DFT results

Q: What does r2SCAN give for the Li interstitial (Li_i) in Pt3Ge2 (Pnma)?
A: The Li–host binding energy for a single guest atom is 0.31 eV, the intercalation voltage for one added Li atom is 0.31 V, the relaxation volume of one Li interstitial is 7.6 Å^3 and the ΔM_tot of the cell on adding one Li atom is 0.00 Bohr magnetons.

Task: estimate the r2SCAN result for interstitial Li in Hf4N3 (R3m).
Answer: Li–host binding energy for a single guest atom -2.75 eV, intercalation voltage for one added Li atom -2.75 V, relaxation volume of one Li interstitial 9.7 Å^3 and ΔM_tot of the cell on adding one Li atom -2.72 Bohr magnetons

Q: What does r2SCAN give for the Li interstitial (Li_i) in NiPdSi2 (P21/m)?
A: The Li–host binding energy for a single guest atom is -0.62 eV, the intercalation voltage for one added Li atom is -0.62 V, the relaxation volume of one Li interstitial is 11.1 Å^3 and the ΔM_tot of the cell on adding one Li atom is 0.00 Bohr magnetons.

Task: estimate the r2SCAN result for the Li interstitial (Li_i) in gadolinium molybdate (Pba2) (remark: may include the filling of a band).
Answer: Li–host binding energy for a single guest atom 1.00 eV and intercalation voltage for one added Li atom 1.00 V